DFT results

formula	system	method	remark	integrated s spin density within the atom's PAW sphere [electrons]	p component of the local spin magnetization in the PAW sphere [electrons]
underdense amorphous InGaZnO$_4$ of density 4.75 g/cm³	O atom (neighbours Ga at 1.81 Å (which has 3 O), Zn at 1.91 Å (4 O), In at 2.08 Å (5 O); 3.01 Å from the defect) at an O vacancy (charge +1; the missing O was bonded to 1 In and 2 Ga; nearest metals In at 1.8 Å, Ga at 1.8 Å, Ga at 2.8 Å, Ga at 3.2 Å and Zn at 3.6 Å)	r2SCAN meta-GGA	a learned potential made the glass; this form is never the stable one in HSE06	0.004	0.050